## elementary step AlH(CH3)2Cl* + NiCl* → AlH(CH3)Cl* + Ni(CH3)Cl* on Al-terminated NiAl(100)
harmonic transition-state theory on r2SCAN+rVV10//rev-vdW-DF2 results
remark: the same calculation in rev-vdW-DF2 missed its lab check on barriers; a bond is so stretched that an adsorbate may be little more than its pieces
log10(kf/s⁻¹) at 200 °C, per site at unit coverages: 7.8
log10(kf/s⁻¹) at 300 °C, per site at unit coverages: 8.7
log10(kf/s⁻¹) at 400 °C, per site at unit coverages: 9.3

## SiO2 on GaN(1-100), Si atom (bonded to 3 O at 1.58 to 1.71 Å and 1 N at 1.82 Å; 2.7 Å from the defect's centre; 0.9 Å into the amorphous SiO2 from the interface) at an O vacancy (charge +2; 1.4 Å into the amorphous SiO2 from the interface) in a stack
r2SCAN ΔSCF on HSE06 geometries results
remark: atoms' shifts narrowly missed their lab check; one small model of the interface; the frozen core made Si's shifts 12% too large in test molecules
Si 2p BE shift (reference: mean peak position inside the amorphous SiO2, defect absent): 0.41 eV

## hydroxylated HfO2(001) of the monoclinic phase, with 7.6 bridging OH groups per nm², reaction O-H* + SiH2(NEt2)2 → O-SiH2(NEt2)* + HNEt2 (first ligand exchange), 1.06 nm² supercell
r2SCAN+rVV10 results
remark: this method missed its lab check on barriers
overall kinetic barrier (largest E_later − E_earlier over all pairs of states, counting desorption): 0.63 eV

## BN (boron nitride) (F-43m, No. 216), Se_{N} defect, dopant-favourable growth limit, (Δμ_Se, Δμ_N) = (-0.11, -2.26) eV with respect to the elements
r2SCAN with HSE06 band edges + a hydrogenic model with r2SCAN's band mass results
remark: not converged with the cell's size; not checked against measurements
charge-state 0 formation energy (EF at the VB maximum): 9.96 eV

## Pt2Al3 intermetallic (P-3m1, No. 164), freestanding 1.06-nm-thick (01-12)-oriented thin film, at 300 K, for charge transport in the [2-1-10] direction in a slab of 15 atomic planes
DFT-r2SCAN results
remark: not checked against measurements
ballistic conductance per unit width at E − EF = -0.2 eV: 7.77 G₀/nm
ballistic conductance per unit width at E − EF = -0.1 eV: 7.30 G₀/nm
ballistic conductance per unit width at E − EF = +0.1 eV: 6.27 G₀/nm
ballistic conductance per unit width at E − EF = +0.2 eV: 5.51 G₀/nm

## second transition state of Si-O bond rupture in the wet etching of SiO2 by aqueous HF2⁻ (cluster model Si(OH)3-OSi(OH)2F), 3 further explicit waters, etchant at 1 mol/L, associative path; at this point: Si-O breaks and H transfer
ωB97M-V/SMD//B3LYP-D4 results
Si–O(leaving group) Wiberg bond index: 0.36
central Si atomic charge (IAO): 1.92 e
net atomic charge of the leaving O from IAO population analysis: -0.93 e

## the (50-51) twin boundary in WC-type TaN
DFT-r2SCAN results
remark: not checked against measurements
Griffith work of fracture of the perfect crystal on the boundary planes: 7.08 J/m²

## GaAlSb2 (gallium aluminum antimonide) (P-4m2, No. 115), Zn_{i} defect, ordered alloy, under the most favorable growth conditions for the defect, Δμ_Zn = 0 eV relative to the elemental phase
r2SCAN+rVV10 with HSE06 band edges results
remark: a lower state may be missing; not checked against measurements
charge-state +2 formation energy (EF at the VB maximum): 1.19 eV
charge-state 0 formation energy (EF at the VB maximum): 1.75 eV

## Mo3Si (Pm-3n), dissolved Be, rich limits set by the pure elements or spontaneous vacancies, ignoring other compounds
optB86b-vdW on r2SCAN geometries results
remark: the same calculation in r2SCAN missed its lab check; this route is in doubt
activation energy for Mo-vacancy-mediated diffusion at equilibrium under Mo-rich conditions, referenced to the most stable site: 5.24 eV
equilibrium activation energy for diffusion by the Mo vacancy mechanism, relative to its most stable site (Si-rich limit): 3.20 eV

## 4H-carborundum, complex formed by Sc at the Si position and vanadium at the Si position, 4H polytype, charge -1, spin 1/2, on the quasi-cubic site of Si and the quasi-cubic site of Si, about C1 symmetry, nucleus: Si with 4 C at 1.86 to 1.89 Å, 3.07 Å from the atom with the most spin, mean of 2 alike
DFT-HSE06 results
net spin within the atom's Voronoi cell: 0.008 electrons
net s-electron spin within the atom's projector augmented-wave sphere: 0.003 electrons
net p-electron spin within the atom's projector augmented-wave sphere: 0.004 electrons

## HfSiO4 (hafnium(IV) silicate) (I4_1/amd, No. 141), B_{Si}-P_{Si} pair, spin-1/2 center with charge +1, near-Cs symmetry
DFT-HSE06 results
integrated spin density summed over all B sites: -0.01 electrons
integrated spin density summed over all Hf sites: -0.02 electrons
integrated spin density summed over all O sites: 1.03 electrons
integrated spin density summed over all P sites: 0.00 electrons
integrated spin density summed over all Si sites: 0.00 electrons

## W(NtBu)2(NMe2)2 adsorbed on bare Ta(110), coverage 0.81 per nm², intact
rev-vdW-DF2 results
remark: at best metastable, as a reacted form is lower in r2SCAN+rVV10
shortest bond from adsorbate W to surface Ta: 2.71 Å

## HfO2 (polar orthorhombic Pca2₁) doped with Sc on 12.5% of the cation sublattice and charge-balanced by vacancies on 3.12% of O sites, -2% biaxially strained (111) film, disorder represented by a single Hf28Sc4O62 SQS, concerted polarization flip, polar and spacer layers exchanging roles
r2SCAN+rVV10 results
V/N_cation at the transition state: 32.95 Å³
computed band gap (at the transition state): 3.64 eV

## one adsorbed iridium atom at a step with a triangular microfacet (B type) on the (0001) surface of hafnium
transition-state theory on PBEsol results
remark: the same calculation in r2SCAN+rVV10 missed its lab check on barriers; the adatom is metastable, as it's lower once it enters or rearranges the surface; the prefactor is assumed, and may be tenfold off
per-path rate constant for interlayer exchange down the step at 25 °C: 2600 s⁻¹
per-path rate constant for interlayer exchange down the step at 100 °C: 170000 s⁻¹
per-path rate constant for interlayer exchange down the step at 250 °C: 1.9e+07 s⁻¹
per-path rate constant for interlayer exchange down the step at 400 °C: 2.6e+08 s⁻¹

## WSe2 (tungsten(IV) selenide) (P6_3/mmc, No. 194), 2H structure, tensile strain applied along [10-10], other strain components free to relax
r2SCAN+rVV10 results
Cauchy stress at 1% tensile strain: 1.87 GPa
Cauchy stress at 2.5% tensile strain: 4.46 GPa
Cauchy stress at 5% tensile strain: 8.32 GPa
Cauchy stress at 7.5% tensile strain: 11.6 GPa
Cauchy stress at 10% tensile strain: 14.5 GPa
Cauchy stress at 12.5% tensile strain: 16.9 GPa

## diamond-cubic germanium (Fd-3m, No. 227), Cu_{Ge} defect, at the measured lattice, charge -2, spin 1/2, about Cs symmetry, nucleus: Ge with 4 Ge at 2.45 to 2.46 Å, 4.1 Å from the atom with the most spin, mean of 2 alike
PBEsol on HSE06 geometries results
remark: probably depends on the cell's size; sensitive to the k-mesh
net spin within the atom's Voronoi cell: 0.026 electrons

## intermediate species in the vapor-phase oxidative addition IrCl3 + SiH2Cl2 → Ir(SiH2Cl)Cl4, triplet, with both the old and the new bonds, off the path
PW6B95-D3(BJ)//ωB97X-D3(BJ) results
remark: not checked against measurements; strong spin-orbit coupling is left out
enthalpy at 298 K with respect to the infinitely separated reactants: -41.1 kJ mol⁻¹

## HfO2 (polar orthorhombic Pca2₁) doped with Y on 6.25% of the cation sublattice and charge-balanced by vacancies on 1.56% of O sites, (111) layer, +2% biaxial strain, one quasi-random Hf30Y2O63 structure, lowest polarization-inversion path found with no constraint on the path, 32 formula units
HSE06 on r2SCAN+rVV10 geometries results
remark: the saddle is unconfirmed
computed band gap (at the transition state): 5.50 eV

## amorphous Ga-Zn-O with Ga:Zn = 2:1, O atom (bonded to 3 Ga; 3.20 Å from the defect) at an O vacancy holding one H (charge +1; as H on metal; the missing O was bonded to 2 Ga and 1 Zn; nearest metals Ga at 1.8 Å, Zn at 2.1 Å, Ga at 2.7 Å, Ga at 3.6 Å and Ga at 3.6 Å)
HSE06 on r2SCAN geometries results
remark: such values missed their lab check; a learned potential made the glass
nuclear quadrupole coupling constant C_Q of ¹⁷O: 5.29 MHz

## hydroxylated bixbyite Y2O3(111), with 3.1 bridging OH per nm², etch step *Y + *OH + HF(g) + H2O(g) → *Y-F + H2O(g) + H2O(g) (HF turning OH into H2O, with H2O as the proton's relay), 1.94 nm² surface cell
RPBE//r2SCAN+rVV10 results
remark: not checked against measurements; a lower path may exist
intrinsic activation energy (relative to the adsorbed reactant): 0.58 eV
energy of the transition state relative to the isolated reactants: -0.22 eV
reverse barrier from the adsorbed products: 1.40 eV

## Ir(111) with fcc-site O at one-quarter-monolayer coverage in a (2×2) arrangement, band of the symmetric Ru-C stretch of CH bonded to two C and Ru (one mode per cell) at the reacting site after the step RuCp2 → Ru(C5H5)* + C5H5*, cell area 1.0 nm²
rev-vdW-DF2 results
remark: such values missed their lab check in r2SCAN+rVV10; the product may have lower forms
harmonic vibrational wavenumber ν̃: 337 cm⁻¹

## wurtzite GaN (P63mc), Ca on Ga's site next to Fe on Ga's site, charge +1, spin 5/2, about Cs symmetry, nucleus: Ga with 4 N at 1.93 to 1.96 Å, 3.21 Å from the atom with the most spin, mean of 2 alike
r2SCAN on HSE06 geometries results
remark: the ground state is unsure; the isotropic part lacks core polarization; in a test radical the isotropic part was over 25% off the all-electron value
Fermi contact term for ⁶⁹Ga: 8.62 MHz
Ga-69 dipolar hyperfine constant A_dip (A∥ = A_iso + 2A_dip): 1.27 MHz

## interstitial H atom in the vicinity of the a-La2O3/a-SiO2 interface, 1.6 Å deep in the a-La2O3 layer measured from interface 1, with bonds to 1 La and 1 O when charged +1, and to 3 La when charged -1
HISS results
remark: one site in one model; not converged with the cell's size; its depth differs with its charge; the same calculation in HSE06 missed its lab check
Fermi level above the amorphous La2O3 VBM at which charge states +1 and -1 have equal formation energy: 3.85 eV

## low quartz (silicon(IV) oxide), Hf_{Si}-N_{O} pair, most favourable atomic arrangement for each defect charge
DFT-r2SCAN results
remark: the pair may not be bound; the supercell may bias an open shell's anisotropy; not checked against measurements
lowest principal elastic dipole moment at charge 0 (positive sign: defect expands the lattice): 1.0 eV
median of the three elastic dipole tensor eigenvalues for the defect with charge 0 (positive when the crystal tends to expand): 5.0 eV
elastic dipole tensor, max. principal value (q = 0, > 0 for expansion): 11.4 eV

## HfO2 on Si(001), added B atom (bonded to 1 O at 1.36 Å and 2 Si at 2.08 Å; 0.9 Å into the Si from the interface) at a Si dangling bond (backed by two Si and one O) with B in place of the Si (charge 0; 0.9 Å into the Si from the interface) in a stack
HSE06 ΔSCF results
remark: atoms' shifts narrowly missed their lab check; one small model of the interface
B 1s peak position in binding energy (zero at the Si VBM, one-point experimental calibration): 189.81 eV

## Si-N bond breaking by H2O (aqueous, Si3N4 cluster model Si(NH2)2(OH)-NHSiH3), 1 additional explicit water molecule(s), neat water, associative pathway
PBE0-D3(BJ)/SMD//B3LYP-D4 results
remark: this method missed its lab check
free energy of the product complex with respect to the isolated reactants at 25 °C: -30.5 kJ mol⁻¹

## reorganized amorphous Si3N4 surface with NH2 and NH terminations after HF adsorption to a coverage of 6.9 nm⁻², 1.16 nm² surface cell
r2SCAN+rVV10 results
remark: a rebuilt layer, which a real surface needn't reach; one patch of a glass that a learned potential made; the starting surface has a lower form
LUMO energy of the top half of the slab with respect to the vacuum level: -1.01 eV

## amorphous indium gallium zinc oxide with an atomic ratio of In:Ga:Zn = 2:3:1, In atom (bonded to 6 O; 2.96 Å from the defect) at an O vacancy (charge +2; the missing O was bonded to 1 In and 2 Ga; nearest metals Ga at 1.9 Å, Ga at 2.3 Å, In at 2.5 Å, In at 3.0 Å and Ga at 3.2 Å)
HSE06 on r2SCAN geometries results
remark: such values missed their lab check, which had only other elements; a learned potential made the glass
nuclear quadrupole interaction constant C_Q(¹¹⁵In): -198 MHz

## otherwise H-passivated (110) surface of Si, band of the Si-H stretch of SiH bonded to three Si (2 modes per cell) at the reacting site after the step PH3(g) → PH2* + H* (at two bonded surface atoms (bare Ge and bare Ge)), cell area 1.3 nm²
r2SCAN+rVV10 results
remark: not checked against measurements; the product may have lower forms
surface-normal component of the infrared intensity per cell: 18 km/mol

## AlCl2* + CuCl* → AlCl3* + Cu* reaction on the θ phase of CuAl2, (101) surface, Al/Cu-terminated
harmonic transition-state theory on RPBE//rev-vdW-DF2 results
remark: only an estimate, as no saddle converged
log10(kf/s⁻¹) at 200 °C, per site at unit coverages: 6.8
log10(kf/s⁻¹) at 300 °C, per site at unit coverages: 7.8
log10(kf/s⁻¹) at 400 °C, per site at unit coverages: 8.5
log10 of the backward rate constant in site⁻¹ s⁻¹ at 300 °C and unit coverages: 6.3

## Co substituting for Si at the (101) twin boundary in MnP-type NiSi, substituting on the most compressed Si site, one solute atom per 1.01 nm²
DFT-r2SCAN results
remark: not checked against measurements
E_seg relative to a substitutional site in bulk NiSi (negative if bound): 0.58 eV

## amorphous In-Ga oxide (In:Ga = 2:1), O atom (bonded to 3 In and 1 Ga; 2.89 Å from the defect) at an O vacancy holding one H (charge -1; as H on metal; the missing O was bonded to 4 In; nearest metals In at 2.1 Å, In at 2.2 Å, In at 2.3 Å, In at 2.4 Å and Ga at 2.7 Å)
DFT-r2SCAN results
remark: not checked against measurements; a learned potential made the glass; it may ionize in a larger cell; metals trap two of the electrons, and in HSE06 such forms are almost never as stable as charge +1; without the cell's charged background, about 0.2 eV higher per unit of positive charge; with the core hole its sign may differ
initial-state ΔBE(O 1s) vs. the O mean in the defect-free film: -0.16 eV
initial-state ΔBE(O 1s) vs. the same atom without the defect: 0.05 eV